DFT results

compound  symmetry  system  functional  calculated VBM–CBM gap [eV]
Ba$_{2}$Sr$_{2}$Zn  -  (001)-oriented slab, thickness ≈ 13 Å, indices referred to the ordered cell, Ca substituted for the outermost Sr  PBEsol+U+SOC  0.00
HfZrBiSb  P-3m1  -  HSE12s  0.00
Sb8SeS5Te6  Cm  -  N12  0.32
LaSc5Al4  P4/mmm  -  HISS  0.00
CaCu$_{4}$Zn$_{4}$  -  (101)-oriented slab, thickness ≈ 11 Å, indices referred to the ordered cell, Au substituted for the outermost Cu  HSE06  0.00
BaMgPdAl  R3m  (11-20) surface, 11.2 Å film  LDA  0.00
Mg$_{4}$AgCu (100) surface  I422  film thickness 13.0 Å  HISS  0.00
CoNbGe$_{2}$ (101) surface  P4/nmm  film thickness 13.5 Å  HSE06  0.00
NiCu$_{3}$Al$_{3}$  R3m  -  HSEsol  0.00
SrZnCl4  I41/a  (001) surface, 3.6 Å film  HSE06  5.98
Cs$_{2}$MgBr$_{2}$Cl$_{2}$  I4/mmm  -  r2SCAN  4.99
Rh2Pt  I4/mmm  (101) surface, 10.5 Å film  HSE12  0.00